Calculations on cubic MoW2Ta (F-43m, No. 216) with DFT (PBEsol) yield a cell volume per atom of 16 Å^3/atom.